Simulation summary

CsCl-type ScCd
functional: DFT (r2SCAN)
magnetic moment: 0.0 μB per atom

ZrCo3B2 in P6/mmm
functional: r2SCAN+rVV10
magnetic moment: 0.0 μB per atom

ScHf$_2$Sb in P4$_2$/mmc, tetragonal
functional: DFT (PBEsol)
magnetic moment: 0.0 μB per atom

TiMnSb in P4/nmm, tetragonal
functional: DFT (r2SCAN)
magnetic moment: 0.0 μB per atom

NaAgGa$_2$O$_4$ in I-4, tetragonal
functional: hybrid DFT (HSE06)
magnetic moment: 0.0 μB per atom

UIr$_2$Ge$_2$ in P4/nmm, tetragonal
functional: DFT (r2SCAN)
magnetic moment: 0.0 μB per atom

Gd$_3$InO$_6$ in Ia-3, cubic
functional: r2SCAN+rVV10
magnetic moment: 0.0 μB per atom

Chevrel-phase Mo$_3$Te$_4$
functional: DFT (r2SCAN)
magnetic moment: 0.0 μB per atom

BeCdSn$_2$P$_4$ in I-4, tetragonal
functional: r2SCAN+rVV10
magnetic moment: 0.0 μB per atom

La3O3S in R-3
functional: DFT (r2SCAN)
magnetic moment: 0.0 μB per atom

BiPt2Te3 in P3m1
functional: r2SCAN+rVV10
magnetic moment: 0.0 μB per atom

Ca$_3$Ga$_2$P$_4$ in C2/c, monoclinic
functional: DFT (r2SCAN)
magnetic moment: 0.0 μB per atom